* Fe2Pd8Ag (#12): r²SCAN longitudinal sound speed in the polycrystalline material 4.706 km/s, isotropic aggregate VS 2.255 km/s, θD from the mean sound velocity 307.6 K
* MnIr5 (#65): GGA-PBEsol longitudinal sound speed in the polycrystalline material 5.575 km/s, isotropic aggregate VS 3.301 km/s, θD from the mean sound velocity 455.6 K
* spinel cadmium indate: GGA-PBEsol longitudinal sound speed in the polycrystalline material 5.388 km/s, isotropic aggregate VS 2.557 km/s, θD from the mean sound velocity 356.5 K
* RbLiH2Br2Cl2 (#5): PBEsol+D3 longitudinal sound speed in the polycrystalline material 2.798 km/s, isotropic aggregate VS 1.386 km/s, θD from the mean sound velocity 161.7 K
* ordered Ta0.75Nb0.25W2 (#8): GGA-PBEsol longitudinal sound speed in the polycrystalline material 5.029 km/s, isotropic aggregate VS 2.683 km/s, θD from the mean sound velocity 352.4 K
* Na3SeH (Pm-3m): HSE06 longitudinal sound speed in the polycrystalline material 4.670 km/s, isotropic aggregate VS 2.875 km/s, θD from the mean sound velocity 358.0 K
* Ba2SO (#115): GGA-PBEsol (remark: doubtful) longitudinal sound speed in the polycrystalline material 3.194 km/s, isotropic aggregate VS 0.950 km/s
* NbMo (#227): PET-OMat-S (machine-learned potential) longitudinal sound speed in the polycrystalline material 5.615 km/s, isotropic aggregate VS 2.561 km/s, θD from the mean sound velocity 334.9 K; vs lab value: Nb0.5Mo0.5 (alloy, bcc, Im-3m): Debye temperature 380 K (calorimetric)
* HgMgZn2Te4 (#6): GGA-PBEsol longitudinal sound speed in the polycrystalline material 3.389 km/s, isotropic aggregate VS 1.718 km/s, θD from the mean sound velocity 183.1 K
* irarsite (IrAsS) (P213): HSE06 longitudinal sound speed in the polycrystalline material 5.942 km/s, isotropic aggregate VS 3.538 km/s, θD from the mean sound velocity 461.8 K
* HfZrSi4C6 (#8): GGA-PBEsol longitudinal sound speed in the polycrystalline material 7.218 km/s, isotropic aggregate VS 3.452 km/s, θD from the mean sound velocity 504.2 K
* FeCo3Ge (#63): r²SCAN longitudinal sound speed in the polycrystalline material 6.003 km/s, isotropic aggregate VS 3.304 km/s, θD from the mean sound velocity 486.3 K
* ordered BaSe1.5S0.5 (#1): GGA-PBEsol longitudinal sound speed in the polycrystalline material 3.332 km/s, isotropic aggregate VS 1.634 km/s, θD from the mean sound velocity 173.8 K
* LiSiGeAs3 (Cc): GGA-PBEsol longitudinal sound speed in the polycrystalline material 4.395 km/s, isotropic aggregate VS 2.343 km/s, θD from the mean sound velocity 277.9 K
* calcium nitride hydride (#227): r²SCAN longitudinal sound speed in the polycrystalline material 6.876 km/s, isotropic aggregate VS 4.193 km/s, θD from the mean sound velocity 546.9 K
* Pt2Ni2CuRu3 (I4mm): r²SCAN longitudinal sound speed in the polycrystalline material 5.445 km/s, isotropic aggregate VS 2.861 km/s, θD from the mean sound velocity 404.8 K